Simulation summary

decomposition of adsorbed CH₂NH to adsorbed CH₂ and adsorbed NH on Si/Ti-terminated Ti₅Si₃(0001) / harmonic transition-state theory on optB88-vdW//rev-vdW-DF2 (remark: the same calculation in rev-vdW-DF2 missed its lab check on barriers; the program warned about an electronic state) / log10 of the rate constant of the forward reaction in s⁻¹ at 200 °C: 6.1 / log10 of the rate constant of the forward reaction in s⁻¹ at 300 °C: 7.4 / log10 of the rate constant of the forward reaction in s⁻¹ at 400 °C: 8.3 / lg(k_rev/s⁻¹) at 300 °C, site-normalised, unit coverages: -9.2 / base-10 logarithm of the reactive sticking coefficient at 300 °C: 0.0